GAM predicts that the (010) facet of TiWNi2Si2 (P21/m) (9.0 Å thick layer) has a work function of 4.49 eV.